Simulation summary

r2SCAN+rVV10 predicts that B3 magnesium selenide has a maximum thickness-shear electromechanical coupling coefficient k² of 3.8 %, a highest e31,f of a substrate-clamped film of 0.25 C m⁻² and a maximum piezoelectric energy-harvesting FOM (e31,f)²/(ε_0ε_r) of 1.1 GPa.